Calculations on FeO (No. 12) with r2SCAN+U yield a distance to the next valence band of its spin of 1.18 eV.